DFT (r2SCAN) gives Pd3Se2 [R32] a magnetic moment of 0.00 μB per atom.
DFT (r2SCAN) gives Cu2GaAlTe4 [I-4] a magnetic moment of 0.00 μB per atom.
DFT (r2SCAN) gives CdZnGe2As4 [I-4] a magnetic moment of 0.00 μB per atom.
DFT (r2SCAN) gives Ga2MgSc [P4/mmm] a magnetic moment of 0.00 μB per atom.
DFT (r2SCAN) predicts that La2ZnBi4 [P-4m2] has a magnetic moment of 0.00 μB per atom.
DFT (r2SCAN) predicts that NbSi [Immm] has a magnetic moment of 0.00 μB per atom.
vdW-DF-cx gives NbS6Ta2 [P-31m] a magnetic moment of 0.00 μB per atom.
revTPSS gives TaNi6Al [P63/mmc] a magnetic moment of 0.00 μB per atom.
DFT (r2SCAN) predicts that Th2S3-type titanium(III) oxide has a magnetic moment of 0.00 μB per atom.
r2SCAN+rVV10 predicts that GePdY2 [Fm-3m] has a magnetic moment of 0.00 μB per atom.
DFT (r2SCAN) predicts that O4SnV [I41md] has a magnetic moment of 0.00 μB per atom.
r2SCAN+rVV10 gives ZnAlBS4 [I-4] a magnetic moment of 0.00 μB per atom.